compound  symmetry  system  theory  result
Cs2AgSbF6  Fm-3m  on the lattice of Cs2KSbF6  PBE0  theoretical smallest direct gap 4.960 eV; median energy of the optical transitions 11.88 eV
trigonal NaCaInF6  No. 143  -  MVS  mean electron mass 0.59 electron masses
orthorhombic Ta5Ag3  No. 35  -  DFT-r2SCAN  density 14.40 g/cm³; mean distance to the nearest neighbour 2.808 Å; lattice constant a 3.341 Å; lattice constant b 4.514 Å; lattice constant c 18.78 Å; mean distance from the Ta site to its 14 nearest neighbours 3.030 Å
tetragonal Zr2MnCu  No. 123  P4/mmm atomic arrangement with 67% mixed pairs  MACE-MPA-0 (machine-learned potential)  energy relative to the P4/mmm order with 33% unlike pairs 54.12 meV/atom
D022 TiAl3  I4/mmm  -  CHGNet 0.3.0 (machine-learned potential)  volume 16.0 Å³ per atom
In2Li2SrP2  R-3m  -  MACE-MPA-0 (machine-learned potential)  elastic constant C11 61.81 GPa; elastic constant C12 29.41 GPa; elastic constant C13 13.03 GPa; elastic constant C33 47.18 GPa; elastic constant C44 -2.21 GPa
B20-type MnGe  -  +2% biaxial strain parallel to (111)  PBEsol+DMFT  largest lasting moment of a d shell in the paramagnet 1.491 μB; largest instantaneous moment of a d shell 2.402 μB; mass enhancement of the quasiparticles 3.119
triclinic SnPbCd2Br4I4  No. 2  under biaxial strain of +2.25% in the (100) plane, other dimensions fixed  DFT-HSE06  mean electron mass 0.38 electron masses